First-principles data

With transition-state theory on ωB97M-V//r2SCAN+rVV10, we obtain for bis(ethylcyclopentadienyl)ruthenium adsorbed on a full inhibitor layer of butyltrihydroxysilane (bound by Si(nBu)(OH)3 → SiC4H11O3* + H*; 2.8 per nm²) on methylated amorphous SiO2 (a model of SiOCH), with 2.8 Si-CH3 and 1.4 OH per nm² (1.45 nm² cell) (remark: not checked against measurements; one patch of a glass that a learned potential made; the slab may have a lower form; with estimated vibrations) an Arrhenius activation energy Ea,des for desorption of the intact molecule, T = 250 °C of 0.79 eV, a log10 of the molecular desorption rate constant in s⁻¹ at 150 °C of 8.8, a log10 of the molecular desorption rate constant in s⁻¹ at 250 °C of 10.6 and a log10 of the molecular desorption rate constant in s⁻¹ at 350 °C of 11.8.